We ran HSE06 on the (110) Al2CoFe surface (Fm-3m) (slab thickness = 4.0 Å) and found that its computed bandgap is 0.00 eV. When the (001) Pt4BaB4 surface (I4/m) (slab thickness = 7.0 Å) is calculated with rev-vdW-DF2 (remark: doubtful: the cells may differ in a second way, such as a distortion that only some of them made, so their differences needn't come from the stated change), the E_vac − E_F is 4.03 eV. We ran r2SCAN on the (10-10) SnTi2 surface (P6_3/mmc) (slab thickness = 12.2 Å) and found that its E_vac − E_F is 4.18 eV. When neutral Al_i in Al3Ir2La (P6/mmm) (supercell of 36 atoms) is calculated with vdW-DF, the density of electronic states g(E) within roughly 0.4 eV on either side of the Fermi level is 0.536 states/eV per atom. We ran HSE06 on neutral In_Ga in GaIn6 (C2/m) (supercell of 28 atoms) and found that its density of electronic states g(E) within roughly 0.4 eV on either side of the Fermi level is 0.407 states/eV per atom. We ran r²SCAN+rVV10 on a neutral Co-on-Ge antisite in Co3Ga3Ge (R-3m) (28-atom cell, from the pure elements) and found that its defect formation energy is 0.13 eV. We ran r2SCAN on the (010) Y6Sb5Se surface (C2/m) (slab thickness = 12.8 Å) and found that its average nearest-neighbour interatomic distance is 2.999 Å, its film thickness t from the outermost nuclear positions is 11.21 Å and its smallest interatomic separation is 2.844 Å. When neutral O_i in Al4CuAg2Ir (P3m1) (supercell of 32 atoms) is calculated with LDA, the density of electronic states g(E) within roughly 0.4 eV on either side of the Fermi level is 0.274 states/eV per atom. When the (010) In2TeMoO8 surface (Cmmm) (slab thickness = 3.5 Å) is calculated with HSE06, the ionization energy is 4.92 eV. When neutral P_In (next to 3 P and 1 Sb) in GaIn2PSb2 (P3m1) (24-atom cell, μ_i = μ_i(pure element)) is calculated with HSE06 (remark: doubtful: it includes the strain energy of another functional's geometry), the defect formation energy is 2.69 eV. We ran PBEsol on the (100) surface of NaMg2InSe4 (I-42m) (9.4 Å film) and found that its surface energy per unit area is 0.59 J/m2. We ran PBEsol on Sr substituting for Ca (9-fold site) in Ca5Cu2Cd (Fmmm) (1 in 20) and found that its substitution energy is 0.16 eV. We ran LDA on the (010) AlIn2As2Sb surface (Cm) (slab thickness = 4.3 Å) and found that its ionization energy is 5.28 eV. We ran PET-OMat-S (machine-learned potential) on HfZrSbAs (P-6m2) (remark: without LO-TO splitting) and found that its highest phonon wavenumber at q = 0 (without LO–TO splitting) is 249 cm-1. We ran HSE06 on a neutral Ta vacancy (site 3 of 3) in Ta6Nb2CN3 (P2/m) (24-atom cell) and found that its density of electronic states g(E) within roughly 0.4 eV on either side of the Fermi level is 0.332 states/eV per atom. When the (010) surface of ScHf2Zr3N6 (C2/m) (14.4 Å film) is calculated with r²SCAN+SOC (remark: doubtful: it includes the strain energy of another functional's geometry), the surface energy per unit area is 3.05 J/m2.